bare m-HfO₂(001) surface, surface Hf atom (bonded to 6 O, and to Cl of the adsorbate; 1.2 Å below the adsorbate-free surface's top heavy atom) beside intact adsorbed BCl3, surface coverage 0.95 nm⁻² / PBEsol ΔSCF on r2SCAN+rVV10 geometries (remark: its lab check passed, but had no case like this; the surface is metastable, as it has a lower form; its calibration, in a metal, may not carry over; at best metastable, as a reacted form is lower; a bond of the surface opens; less sure for a transition metal in a compound) / EB(Hf 4f7/2) (adsorbate-free surface E_vac = 0, calibrated to one experimental line) 22.03 eV
lanthanum at the Σ5 (310)[001] symmetric tilt grain boundary in bcc molybdenum, 0.78 nm² per solute atom / RPBE (remark: the same calculation in r2SCAN missed its lab check) / energy change on moving the solute from a substitutional site in bulk Mo to the most stable segregation site -1.63 eV
α-cristobalite SiO2(101) with 4.9 Si-H per nm², C atom (in C5H9O2; bonded to 2 C and O) of reacted acetylacetone (enol) (turned into C5H9O2 (with H from the slab, on Si)), coverage 0.61 per nm² / r2SCAN ΔSCF on r2SCAN+rVV10 geometries (remark: its lab check passed, but had no case like this; other products may be lower) / EB(C 1s) (adsorbate-free surface E_vac = 0, calibrated to one experimental line) 291.45 eV
bond-breaking attack by aqueous F⁻, with NH₄⁺ present, on the Si–O bond of the low-k SiOCH model cluster Si(CH₃)(OH)₂–OSi(OH)₃, associative mechanism, 3 additional explicit waters, preformed etchant complex at 1 mol/L / LC-ωPBE-D3(BJ)/SMD//B3LYP-D4 (remark: this method missed its lab check) / G_rel of the reactant complex (RC) at 25 °C, with the infinitely separated reactants set to zero 5.8 kJ/mol / ΔG of TS1 for Si-F bond formation at 25 °C with respect to the separate reactants 55.8 kJ/mol / Gibbs free energy of the intermediate (adduct) relative to the separated reactants at 25 °C 45.6 kJ/mol / ΔG_TS2 relative to the free reactants (Si-O breaking, T = 25 °C) 66.2 kJ/mol / ΔG of the product complex vs. separated reactants (25 °C) 36.7 kJ/mol
orthorhombic C1 Mo2 (Pbcn, no. 60), vacancy-mediated Be diffusion, substituting for Mo, with an Mo vacancy partner, cell setting a < c < b / PBEsol on r2SCAN geometries (remark: not checked against measurements) / binding energy of the solute–vacancy pair (positive values mean binding) 0.29 eV
TaF₅(ads) → TaF₄(ads) + F(ads) on TaSi₂(101̄2) (Si termination, H precoverage 13.8 nm⁻²), 1.53 nm² surface supercell / r2SCAN+rVV10//rev-vdW-DF2 (remark: the same calculation in rev-vdW-DF2 missed its lab check on clean surfaces' barriers; the layer rearranges into a higher form than its reference, and a lower one may exist) / activation barrier relative to the adsorbed reactant 0.78 eV / saddle-point energy with respect to the gaseous reactant 0.10 eV
cubic BN (F-43m) with Si on 3.12% of the B sites (2.7×10²¹ cm⁻³), periodic array of neutral dopants, at the undoped r2SCAN lattice, no spin-orbit coupling / HSE06 on r2SCAN geometries (remark: not checked against measurements) / Fermi velocity relative to that of the undoped band, corrected for supercell zone folding 1.01 / unfolded spectral weight at the Fermi wave vector kF 93 % / fraction of the band's weight on silicon at the Fermi surface 11 % / projected weight of the undoped band on the atom to be replaced, at the Fermi surface 1.9 %
cubic Al1 Mo3 (Pm3̄n, no. 223), B bound to the Mo vacancy / DFT (r2SCAN) (remark: not checked against measurements) / log₁₀ cv for 50% B trapping at 100 °C (cv in vacancies per host atom) -45.5 / log₁₀ cv for 50% B trapping at 400 °C (cv in vacancies per host atom) -25.7 / log₁₀ cv for 50% B trapping at 800 °C (cv in vacancies per host atom) -16.6
Ga_1 on Fe(100) / r2SCAN+rVV10 (remark: this method missed its lab check on barriers) / hopping barrier along the easiest diffusion direction 0.922 eV / E_exch, barrier for swapping with a top-layer atom 1.037 eV
ζ-Nb₂O₅, Co-on-Nb substitution / DD-RSH-CAM / distance between Co and its nearest neighbor O in the +6 charge state 1.73 Å / Co off-site displacement, q = +6 1.33 Å / distance between Co and its nearest neighbor O in the +5 charge state 1.77 Å / Co off-site displacement, q = +5 1.38 Å / distance between Co and its nearest neighbor O in the +4 charge state 1.74 Å / Co off-site displacement, q = +4 1.58 Å
clean Ir(111), band of the symmetric C-H stretch of CH3 bonded to C (one mode per cell) at the reacting site after the step Ru(EtCp)2 → C14H17Ru* + H* (Ru(EtCp)2 dissociates at a C-H bond of an ethyl's CH3), 1.0 nm² supercell / r2SCAN+rVV10 (remark: not checked against measurements; the product may have lower forms) / infrared intensity per cell for polarization perpendicular to the surface 2.3 km/mol
clean Si0.5Ge0.5(001)-2×1, band of the Si-Si stretch of SiH3 bonded to Si (mixed with the motion of the slab's own bonds; one mode per cell) at the reacting site after the step Si2H6(g) → Si2H5* + H* (at the two atoms of one dimer (bare Si and bare Si)), 2.5 nm² cell / r2SCAN+rVV10 (remark: the product may have lower forms) / average bond length for the stretching mode 2.336 Å / Cartesian interatomic force constant along the bond 9.5 eV/Å² / relative weight of the specified vibration in the band 51 %
AlN(101̄0) whose top Al and N atoms carry one NH₂ and one H respectively, after adsorbing 8.6 HCl per nm², removal of one surface atom as AlCl3(g), surface unit cell of 0.93 nm² / HSE06//r2SCAN+rVV10 (remark: not checked against measurements; a rebuilt layer, which a real surface needn't reach; an upper bound) / E_rem, lowest value among the sites found, any ligands sourced from the surface 2.87 eV
bixbyite Y₂O₃, Zr-on-Y substitution, charge -1, on the Y site with 6 O at 2.25 to 2.33 Å, atom: O with 3 Y at 2.19 to 2.28 Å and 1 Zr at 2.74 Å, 2.7 Å from the defect / HSE06 ΔSCF on r2SCAN geometries (remark: such values missed their lab check) / O 1s core-level shift relative to the perfect crystal -0.80 eV
α-AlF₃(011̄2) at its sixfold-coordinated site, reaction Al(HCOO)* + F* + HCOOH(g) → Al(HCOO)2* + HF(g) at a top Al atom (originally bonded to 6 F), surface unit cell of 1.92 nm² / HSE06-D3(BJ)//r2SCAN+rVV10 (remark: not checked against measurements; a state may be metastable) / reaction energy for uptake of the ligand -0.15 eV
pristine monoclinic ZrO₂(1̄11), etch step ClF3(g) → ClF2 (on 1 O) + F (on 1 Zr) (ClF3 breaking its Cl-F bond), 1.33 nm² supercell / RPBE//r2SCAN+rVV10 (remark: not checked against measurements; a barrierless path may exist; other bonds change too) / ΔE‡ relative to the initial state of the path 0.05 eV / transition-state energy minus the sum of the isolated reactant energies -0.61 eV / reverse barrier 0.16 eV / overall forward barrier (maximum energy rise between any two states in reaction order) 0.05 eV
prereaction complex for gas-phase formation of Y(NH₂NH)Cl₂ and HCl from YCl₃ and N₂H₄ by protonolysis, calculated as a singlet / ωB97M-V//ωB97X-D3(BJ) (remark: not checked against measurements) / enthalpy minus the summed enthalpies of the isolated reactants, all at 298 K -153.4 kJ/mol
the reaction Al(CH2CHCH2)Cl2* → AlCl2* + CH2CHCH2* on Al-terminated Ni2Al3(10-11) / r2SCAN+rVV10//rev-vdW-DF2 (remark: this method puts whole depositions too far uphill) / reaction energy with each species adsorbed separately -0.14 eV
phosphorus-doped oxide (PSG) with 1 P per 8 Si (Si₃₂P₄O₇₄ cell), reaction P-O + CH3OH → P-OCH3 + H-O of one molecule with one P-O bond, at a typical P–O–P linkage of 132°, breaking bond 1.58 Å, target P bonded to 4 O, leaving O to 2 P / PBE0-D3(BJ) on r2SCAN+rVV10 geometries (remark: the same calculation in r2SCAN+rVV10 missed its lab check on reaction energies; the glass is a bond-switching model) / ΔrE relative to the infinitely separated molecule and glass, negative if exoergic 0.01 eV
diamond (C), Be–As complex (Be_{C}–As_{C}), energetically preferred configuration in each charge state / hybrid DFT (HSE06) / lowest principal elastic dipole moment at charge +1 and EF = Ev (positive sign: defect expands the lattice) 5.7 eV / middle of the three eigenvalues of the elastic dipole P, charge state q = +1, Fermi level pinned at the VBM, P > 0 for expansion 44.4 eV / largest principal elastic dipole component, q = +1, Fermi level referenced to and set at the VBM (positive sign for lattice dilation) 44.4 eV
Si(100)-(2×1), with one H on each dimer atom, surface Si atom (bonded to H and 2 Si, and to O of the adsorbate; 0.1 Å above the adsorbate-free surface's top heavy atom) beside reacted MoOCl4 (split into Cl4Mo (on H) and O (on Si)), coverage 0.85 per nm² / r2SCAN on r2SCAN+rVV10 geometries (remark: other products may be lower) / atoms-in-molecules (AIM) charge on Si in the ground state 1.43 e / final-state partial charge on Si from Bader analysis, including the charge of the core hole 0.46 e
the reaction Ru(C6H6)(chd)* → Ru(cyclo[CCHCHCHCHCH])(chd)* + H* on Ru(0001) precovered with 1.3 C6H6 per nm², 1.59 nm² cell, chd: 1,3-cyclohexadiene / rev-vdW-DF2 (remark: this method missed its lab check on clean surfaces' barriers; an adsorbate's ring lies on the surface, and has nearly left its metal; the barrier may be too high, as the path starts above the reactants' lowest state) / transition-state energy relative to the separately adsorbed products 3.07 eV
AlCp adsorbed on Al/Cu-terminated η2-CuAl(001) (axes b < c < a) / optB88-vdW//rev-vdW-DF2 (remark: the same calculation in rev-vdW-DF2 missed its lab check on binding energies) / harmonic-oscillator adsorption free energy at 10 Pa, 200 °C -0.18 eV / harmonic-oscillator adsorption free energy at 10 Pa, 300 °C 0.05 eV / harmonic-oscillator adsorption free energy at 10 Pa, 400 °C 0.27 eV
bilayer of HfSSe (S-Hf-Se from the bottom) in AbC AcB stacking, stacking order: bottom → top, anions: uppercase / rev-vdW-DF2 with spin-orbit coupling (remark: not checked against measurements) / zone-center VBM energy with the top-side vacuum level set to zero -5.714 eV / proportion of the valence-band-edge state localised in layer 1 from the bottom 73 % / proportion of the valence-band-edge state localised in layer 2 from the bottom 27 % / energy of the conduction band bottom at M with the top-side vacuum level set to zero -5.227 eV / CBM weight on layer 1 from the bottom 14 % / CBM weight on layer 2 from the bottom 86 %
gaseous SnF4(C2H4), name: (ethylene)tetrafluorotin / binary-encounter-Bethe (BEB) theory on G0W0 levels//ωB97X-D3(BJ) (remark: this method missed its lab check) / peak total electron-impact ionisation cross-section 12.5 Å²
hafnon (HfSiO₄), N–F complex (N_{O}–F_{O}), charge +1, spin 1/2, about Cs symmetry, nucleus: N with 1 Si at 1.74 Å and 2 Hf at 2.19 to 2.28 Å, part of the defect and with the most spin / PBEsol on HSE06 geometries / a_iso(¹⁴N) 17.5 MHz / dipolar hyperfine coupling T of ¹⁴N (A∥ = A_iso + 2T) 35.4 MHz / quadrupolar coupling constant CQ for nitrogen-14 5.26 MHz / spin density integrated over the atom's Voronoi cell 0.790 electrons
elementary step AlH(CH₃)₂* → AlH(CH₃)* + CH₃* on CoAl(110) (Al/Co termination) precovered with 6.6 CO per nm², 0.91 nm² surface supercell / rev-vdW-DF2 (remark: the layer rearranges into a higher form than its reference, and a lower one may exist) / breaking Al-C bond distance at the TS 2.85 Å / imaginary frequency of the transition state (magnitude, rigid slab) 38 cm^-1 / net charge on the adsorbate at the saddle point (Bader partitioning) 0.07 e / ZPE(TS) − ZPE(reactant state) -0.01 eV
amorphous oxide of In and Zn in the atomic ratio 5:1, O atom (bonded to 2 In and 2 Zn at 2.05 to 2.18 Å), defect-free, melt-quenched sample 6 / LAK on r2SCAN geometries (remark: such values missed their lab check; a learned potential made the glass) / C_Q (e²qQ/h) of ¹⁷O -1.48 MHz
rhombohedral O6 Pb2 Ti1 Zr1 (R3m, no. 160), P-on-O substitution, at the 9b position, nearest neighbors 1 Zr, 1 Ti and 1 Pb, mean distance 2.19 Å / hybrid DFT (HSE06) (remark: not checked against measurements) / maximum stable charge state 7 e
α-Al₂O₃, La–Ga complex (La_{Al}–Ga_{Al}), charge -1, spin 1/2, about C1 symmetry, nucleus: O with 3 Al at 1.82 to 1.94 Å, 1 Ga at 2.13 Å and 1 La at 2.80 Å, 2.13 Å from the atom with the most spin / hybrid DFT (HSE06) (remark: this charge is never the stable one) / principal component of A(¹⁷O) with the smallest absolute value -163 MHz / intermediate-magnitude principal value of the ¹⁷O hyperfine tensor -163 MHz / principal component of A(¹⁷O) with the largest absolute value -215 MHz / A_iso^core(¹⁷O) 11.4 MHz
tetragonal BaTiO₃ (P4mm, no. 99), C-on-O substitution, substitutional on Wyckoff letter c (multiplicity 2), titanium coordination number 2, mean neighbour distance 1.99 Å / r2SCAN with HSE06 band edges (remark: the perfect host is probably unstable at 0 K) / maximum stable charge state 6 e
amorphous form of In₂O₃, O atom (bonded to 4 In; 3.51 Å from the defect) at interstitial H (charge -1; as H on metal; nearest metals In at 2.1 Å, In at 2.2 Å, In at 2.4 Å, In at 2.5 Å and In at 3.2 Å) / HSE06 on r2SCAN geometries (remark: such values missed their lab check; a learned potential made the glass; usually not the lowest form at this charge; includes a lasting rearrangement of the glass) / C_Q (e²qQ/h) of ¹⁷O -1.90 MHz